1. SbTeBr [P3m1]: HSE06+D3 bulk modulus 19 GPa
2. α-lead dioxide, Be-on-Pb substitution (Be_Pb), 1/8 substitution: DFT (r2SCAN) (remark: doubtful: the cell isn't fully relaxed) net spin moment of the cell 0.000 μB, largest spin moment on one atom 0.812 μB
3. Hf3PTe3 [P21/m]: rev-vdW-DF2 density of states within about 0.4 eV of the Fermi level 0.387 states/eV per atom
4. (010)-oriented Mo5Nb surface [C2/m], 6.7 Å slab: DFT (r2SCAN) mean distance to the nearest neighbour 2.669 Å, distance between the film's outermost nuclei 4.611 Å, shortest distance between two atoms 2.652 Å
5. Cs2K2NiO4 [Cm]: hybrid DFT (HSE06) mean distance from Cs to its 4 nearest neighbours 2.892 Å, mean distance from K to its 4 nearest neighbours 2.777 Å
6. Al3PtTa2 [R-3m], neutral Pt-on-Ta antisite defect (Pt_Ta), calculated in a cell of 24 atoms: vdW-DF3-opt1 density of states within about 0.4 eV of the Fermi level 0.446 states/eV per atom
7. Mg2Ni3B [R-3m], Al substituting for Ni, 1 in 12: rev-vdW-DF2 density of states within about 0.4 eV of the Fermi level 0.415 states/eV per atom
8. (001)-oriented AlGa2O6Sc surface [C2/c], 5.2 Å slab: DFT (r2SCAN) surface energy 1.2 J/m2